Calculated properties

1. the reaction Hacac* → acac* + H* on Al/Cu-terminated θ-CuAl2(101), Hacac: acetylacetone (enol), acac: acetylacetonate: RPBE//rev-vdW-DF2 (remark: the reactant is unbound in this method, so this means little) forward barrier E_a,fwd, referenced to the adsorbed reactant 0.05 eV
2. AlFI3* dissociation to AlI3* + F* on the (110) face of Al-terminated D0₂₃ (ZrAl3-type) ZrAl3: RPBE//rev-vdW-DF2 (remark: DFT didn't follow the whole path) forward barrier E_a,fwd, referenced to the adsorbed reactant 0.83 eV
3. gas-phase ligand exchange MoHCp(CO)3 + Al(CH3)3 → Mo(CH3)Cp(CO)3 + AlH(CH3)2: ωB97M-V//ωB97X-D3(BJ) (remark: not checked against measurements) 298 K reaction enthalpy 82.6 kJ mol⁻¹, Gibbs free energy of reaction at 100 °C and 1 bar 84.8 kJ mol⁻¹, Gibbs free energy of reaction at 200 °C and 1 bar 85.1 kJ mol⁻¹, Gibbs free energy of reaction at 300 °C and 1 bar 85.2 kJ mol⁻¹, Gibbs free energy of reaction at 400 °C and 1 bar 85.3 kJ mol⁻¹
4. β-Si3N4(0001) slab terminated by 6.0 NH2 and 6.0 NH per square nanometer of surface, W atom (in a molecule with no bond to the surface; bonded to 4 N) of intact adsorbed W(NtBu)2(NMe2)2, at a coverage of 0.67/nm²: PBEsol ΔSCF on r2SCAN+rVV10 geometries (remark: not checked against measurements; less sure for a transition metal in a compound) core-level W 4f7/2 binding-energy shift (relative to W bonded to 4 N in gaseous W(NtBu)2(NMe2)2) -0.67 eV